First-principles data

We ran r2SCAN on scheelite NbGdO₄ and found that its density is 6.80 g cm⁻³, its formation energy ΔEcp relative to the most competing phases is -110 meV per atom and its cohesive energy is 7.05 eV atom⁻¹.
We ran r2SCAN on Zn₂RhCa (Cmcm) and found that its density is 6.05 g cm⁻³, its formation energy ΔEcp relative to the most competing phases is 44 meV per atom, its cohesive energy is 3.06 eV atom⁻¹ and its density of states at the Fermi level is 0.38 per eV per atom.
We ran r2SCAN on La₃Si (Pnma) and found that its density is 5.61 g cm⁻³, its formation energy ΔEcp relative to the most competing phases is 1 meV per atom, its cohesive energy is 4.56 eV atom⁻¹ and its density of states at the Fermi level is 0.62 per eV per atom.
When BiPt₃SbSe₂ (C2/m) is calculated with r2SCAN, the density is 11.52 g cm⁻³, the formation energy ΔEcp relative to the most competing phases is 48 meV per atom, the cohesive energy is 4.21 eV atom⁻¹ and the density of states at the Fermi level is 0.28 per eV per atom.
We ran r2SCAN on Zr₄LaN₅ (I4/m) and found that its density is 7.22 g cm⁻³, its formation energy ΔEcp relative to the most competing phases is 138 meV per atom, its cohesive energy is 6.80 eV atom⁻¹ and its density of states at the Fermi level is 0.34 per eV per atom.
We ran r2SCAN on Ni₁₂Hf₂P₇ (P6̄) and found that its density is 8.66 g cm⁻³, its formation energy ΔEcp relative to the most competing phases is -18 meV per atom, its cohesive energy is 5.13 eV atom⁻¹ and its density of states at the Fermi level is 0.33 per eV per atom.
We ran r2SCAN on PdHf₅Sb₃ (P6₃/mcm) and found that its density is 12.27 g cm⁻³, its formation energy ΔEcp relative to the most competing phases is 10 meV per atom, its cohesive energy is 5.45 eV atom⁻¹ and its density of states at the Fermi level is 0.58 per eV per atom.
When RuNb₅ (Cmmm) is calculated with r2SCAN, the density is 9.13 g cm⁻³, the formation energy ΔEcp relative to the most competing phases is 4 meV per atom, the cohesive energy is 6.58 eV atom⁻¹ and the density of states at the Fermi level is 0.73 per eV per atom.
When YTe (P6₃/mmc) is calculated with r2SCAN+rVV10, the density is 6.13 g cm⁻³, the formation energy ΔEcp relative to the most competing phases is 19 meV per atom, the cohesive energy is 4.98 eV atom⁻¹ and the density of states at the Fermi level is 0.63 per eV per atom.
When AlZr31N32 (Pm-3m) is calculated with r2SCAN, the density is 7.17 g cm⁻³, the formation energy ΔEcp relative to the most competing phases is 43 meV per atom, the cohesive energy is 7.11 eV atom⁻¹ and the density of states at the Fermi level is 0.28 per eV per atom.
When ZrTi2Ge (Cmcm) is calculated with r2SCAN, the density is 5.97 g cm⁻³, the formation energy ΔEcp relative to the most competing phases is 4 meV per atom, the cohesive energy is 5.34 eV atom⁻¹ and the density of states at the Fermi level is 0.68 per eV per atom.
When Ca₈Mg₈GeO₃₂As₇F₈ (C2) is calculated with r2SCANh, the density is 3.80 g cm⁻³ and the formation energy ΔEcp relative to the most competing phases is 26 meV per atom.
We ran r2SCAN on In₂ZnCu₂S₅ (Cm) and found that its density is 4.63 g cm⁻³, its formation energy ΔEcp relative to the most competing phases is 12 meV per atom and its cohesive energy is 3.58 eV atom⁻¹.
We ran r2SCAN on YNiAl4Ge2 (R-3m) and found that its density is 4.51 g cm⁻³, its formation energy ΔEcp relative to the most competing phases is -54 meV per atom, its cohesive energy is 4.42 eV atom⁻¹ and its density of states at the Fermi level is 0.15 per eV per atom.
We ran optB86b-vdW on InSiSe₃ (P3̄1m) and found that its density is 5.03 g cm⁻³ and its formation energy ΔEcp relative to the most competing phases is -49 meV per atom.
We ran r2SCAN on In₂Pd₃As (Cmcm) and found that its density is 9.17 g cm⁻³, its formation energy ΔEcp relative to the most competing phases is 34 meV per atom, its cohesive energy is 3.82 eV atom⁻¹ and its density of states at the Fermi level is 0.48 per eV per atom.
When Co₆Sr₁₁BaSi₁₂O₄₂ (P1) is calculated with r2SCAN+U, the density is 4.06 g cm⁻³ and the formation energy ΔEcp relative to the most competing phases is 1 meV per atom.
We ran r2SCAN on FeTaSi (Pnma) and found that its density is 10.75 g cm⁻³, its formation energy ΔEcp relative to the most competing phases is -63 meV per atom, its cohesive energy is 6.29 eV atom⁻¹ and its density of states at the Fermi level is 0.57 per eV per atom.
We ran r2SCAN on Al₂₀Cr₂U (Fd3̄m) and found that its density is 3.99 g cm⁻³, its formation energy ΔEcp relative to the most competing phases is -25 meV per atom, its cohesive energy is 3.81 eV atom⁻¹ and its density of states at the Fermi level is 0.47 per eV per atom.
When Nb₅ZrC₄N₂ (C2/m) (no spin) is calculated with r2SCAN, the density is 7.69 g cm⁻³, the cohesive energy is 7.37 eV atom⁻¹ and the density of states at the Fermi level is 0.359 per eV per atom.
When Zn₂SiSe₄ (I4̄2m) is calculated with r2SCAN, the density is 4.69 g cm⁻³, the formation energy ΔEcp relative to the most competing phases is 12 meV per atom and the cohesive energy is 3.23 eV atom⁻¹.
We ran r2SCAN+rVV10 on TeSe2 (C2) and found that its density is 5.48 g cm⁻³, its formation energy ΔEcp relative to the most competing phases is -5 meV per atom and its cohesive energy is 2.65 eV atom⁻¹.
When SrCu4Al2 (I4/mcm) is calculated with r2SCAN, the density is 5.76 g cm⁻³, the formation energy ΔEcp relative to the most competing phases is 25 meV per atom, the cohesive energy is 3.75 eV atom⁻¹ and the density of states at the Fermi level is 0.42 per eV per atom.
We ran r2SCAN on WZnBa₂O₆ (Fm3̄m) and found that its density is 7.66 g cm⁻³, its formation energy ΔEcp relative to the most competing phases is -18 meV per atom and its cohesive energy is 5.74 eV atom⁻¹.